Calculated properties

* monoclinic Mg8O2AsS5 (Cc), middle pair: HLE17 theoretical E_LUMO − E_HOMO 1.253 eV
* trigonal BaRhO6I (P312), neutral interstitial H (H_i), 27-atom supercell: DFT (LDA) theoretical E_LUMO − E_HOMO 0.072 eV
* NaTl2MnCl6 (I4/m): DFT-PBEsol theoretical E_LUMO − E_HOMO 0.494 eV
* hexagonal K4Na2AsBi (P-6m2), Te atom occupying an As lattice site (Te_As), on 1 of 4 sublattice sites: DFT-PBEsol theoretical E_LUMO − E_HOMO 0.000 eV